L12 ZrAl3 [Pm-3m], at 6 GPa | PBEsol | D(E) averaged from about 0.2 eV below to about 0.2 eV above E<sub>F</sub>: 0.439 states/eV per atom | mean Fermi speed: 7.313 10⁵ m/s
cesium gold bromide Cs<sub>2</sub>AuBr [Cmcm] | PET-MAD-S 1.6 (machine-learned potential) (remark: without LO-TO splitting) | top zone-centre optical mode: 93 1/cm
Al5P3O3 [Pmm2] | PBEsol | directional harmonic mean hole mass ⟨1/m<sub>h</sub>*⟩⁻¹: 0.394 m0 | G<sub>H</sub>: 35.41 GPa | isotropic Young's modulus in the Voigt–Reuss–Hill (VRH) scheme: 92.89 GPa | Hill-averaged Poisson ratio: 0.311 | longitudinal sound velocity v<sub>l</sub> (polycrystalline): 7.445 km/s
LiCu<sub>2</sub>VSe<sub>3</sub>S [Cm] | PBEsol | mean atomic volume: 22 Å³ per atom
BiFeB<sub>2</sub>O<sub>6</sub> [R-3] | HISS (remark: not the ground state) | calculated band gap: 3.8 eV
ordered SnS<sub>0.25</sub>Se<sub>0.5</sub>Te<sub>0.25</sub> [P4mm], using the Pb<sub>4</sub>SSe<sub>2</sub>Te cell parameters | PBEsol | avg. NN distance r<sub>NN</sub>: 2.852 Å | average first-shell bond length around the Sn site: 3.064 Å
NaZnAsO4 [I-4] | HSE06+BSE | exciton binding energy (lowest direct state): 0.741 eV | spectral position of the lowest-energy bright exciton: 4.506 eV | BSE refractive index at 589 nm: 1.778
spinel CdIn<sub>2</sub>O<sub>4</sub> [Fd-3m], +1.2% (111) biaxial strain | MACE-MPA-0 (machine-learned potential) | E<sub>strain</sub>: 2.781 meV/atom | direction-averaged in-plane stress σ<sub>ip</sub> (positive for tension): 2.526 GPa
potassium lithium phosphide KLi<sub>2</sub>P [R3m] | HSE06 (remark: doubtful) | directional harmonic mean hole mass ⟨1/m<sub>h</sub>*⟩⁻¹: 0.571 m0
Zn<sub>6</sub>Te<sub>5</sub>S [Cm] | rVV10 | mean atomic volume: 28 Å³ per atom
intermetallic Ta<sub>3</sub>W [Cmcm] | LDA | calculated band gap: 0.0 eV
ordered Si<sub>0.5</sub>Ge<sub>0.5</sub>C [P-4m2] | HSE06 | calculated band gap: 2.3 eV
vanadium cobalt silicide VCoSi [F-43m] | PBEsol | lowest optical phonon frequency at Γ (imaginary shown as negative): 308.6 1/cm | κ<sub>l</sub>,avg (300 K): 59.14 W/(m·K) | mean κ<sub>lat</sub> of the monoisotopic crystal at T = 300 K: 59.91 W/(m·K)
Li<sub>2</sub>ZnSiS<sub>4</sub> [Pmn2<sub>1</sub>] | PBEsol (remark: doubtful) | directional harmonic mean hole mass ⟨1/m<sub>h</sub>*⟩⁻¹: 1.280 m0
intermetallic La<sub>2</sub>Ni<sub>3</sub>Ga [P-6m2] | r²SCAN | D(E) averaged from about 0.2 eV below to about 0.2 eV above E<sub>F</sub>: 0.842 states/eV per atom | Drude plasma energy ħω_p averaged over directions: 3.305 eV | Drude ħω_p (ab-plane component): 3.568 eV | Drude ħω_p (c-axis component): 2.704 eV | ⟨ρλ⟩ (orientational average): 16.42 10⁻¹⁶ Ω m² | ρλ figure of merit for basal-plane transport: 13.48 10⁻¹⁶ Ω m²
ordered Ac<sub>2</sub>NOBr<sub>0.5</sub>Cl<sub>0.5</sub> [C222] | r²SCAN (remark: doubtful) | directional harmonic mean hole mass ⟨1/m<sub>h</sub>*⟩⁻¹: 1.427 m0
MgCdZnSe<sub>2</sub>S [C2] | PET-OMAD-S (machine-learned potential) | B<sub>0</sub>: 55 GPa
BeLi<sub>2</sub>SiTe<sub>4</sub> [I-4] | r²SCAN | crystal density: 4.228 g/cm³ | avg. NN distance r<sub>NN</sub>: 2.544 Å | unit-cell edge length a: 6.313 Å | cell length c: 11.07 Å | average Li-site bond length (4 nearest neighbors): 2.774 Å
In3Ga2AlP6 [C222] | WC | formation energy from the elements: -0.3 eV/atom
intermetallic LaPd<sub>2</sub>Au<sub>4</sub> [I4/mmm] | HSE06 | calculated band gap: 0.0 eV
ordered Cd<sub>0.5</sub>Zn<sub>0.25</sub>Hg<sub>0.25</sub>Te [Pm] | PBEsol | longitudinal sound velocity v<sub>l</sub> (polycrystalline): 3.154 km/s | isotropic aggregate V<sub>S</sub>: 1.556 km/s | elastic-constant Debye temperature T<sub>D</sub>: 162.8 K
FeCo4Pd [P2/m] | r²SCAN (remark: without LO-TO splitting) | top zone-centre optical mode: 301 1/cm
intermetallic NbMo<sub>2</sub>Al<sub>9</sub> [Fmmm] | PBEsol | lowest optical phonon frequency at Γ (imaginary shown as negative): -50.55 1/cm
B<sub>3</sub>AlP<sub>3</sub>As [Amm2] | PBEsol | B<sub>0</sub>: 124 GPa